Calculated properties

In experiments on SiO2 (amorphous), the electron mass is 0.5 m_e (film, tunnelling effective mass, thermally grown thin oxide, Fowler-Nordheim tunnelling). According to GGA-PBEsol, SiO2 in Ama2, orthorhombic has an electron band mass of 0.55 mₑ.
At the HSE level, CsCuZnSe2 in Cmme shows an electron band mass of 0.26 mₑ.
At the PBEsol+D3 level, MgLi2SnS4 in I-42m, tetragonal shows an electron band mass of 0.32 mₑ.
According to r²SCAN, BaSiF6 in R-3 has an electron band mass of 0.60 mₑ.